According to r2SCAN, harmonic, Cs2PoSeS (Imm2) has a lowest optical phonon at Γ (negative if imaginary) by r2SCAN of 34 cm⁻¹, a highest phonon at Γ without the LO shift by r2SCAN of 221 cm⁻¹, a lowest phonon among the waves that double the cell (negative if imaginary) by r2SCAN of 20 cm⁻¹, a most imaginary phonon (negative, or 0 if there is none) by r2SCAN of 0 cm⁻¹, a top of the phonon spectrum by r2SCAN of 242 cm⁻¹ and a mean phonon frequency by r2SCAN of 90 cm⁻¹.
According to r2SCAN, harmonic, ordered NaBeAs₀.₅P₀.₅ (P6̄m2) has a lowest optical phonon at Γ (negative if imaginary) by r2SCAN of 85 cm⁻¹, a highest phonon at Γ without the LO shift by r2SCAN of 626 cm⁻¹, a lowest phonon among the waves that double the cell (negative if imaginary) by r2SCAN of 46 cm⁻¹, a most imaginary phonon (negative, or 0 if there is none) by r2SCAN of 0 cm⁻¹, a top of the phonon spectrum by r2SCAN of 661 cm⁻¹ and a mean phonon frequency by r2SCAN of 286 cm⁻¹.